DFT results

Crystal & Space group & Case & Method & Result \\
\hline
WSeS & P-3m1 & 4 + 4 superlattice & PBE+D3(BJ) & hole eff. mass (directional harmonic avg.) 0.717 m0 \\
Au2Bi2PNCl2 & R3m & 1 + 1 superlattice & rVV10 & density 7.733 g/cm3; ⟨dNN⟩ 2.509 Å; unit-cell edge length a 4.003 Å; unit-cell parameter c 43.07 Å; average distance between P and its 4 nearest neighbours 2.570 Å; average distance between N and its 4 nearest neighbours 2.278 Å \\
Pb1 S1 Sn1 Te1 & Pm, #6 & SL with (m, n) = (4, 4) & GGA-PBE & E_form -0.36 eV per atom \\
AgAuCuIn & Pmm2 & 2 + 2 superlattice & MACE-MPA-0 (machine-learned potential) & volume 17.7 Å3/atom \\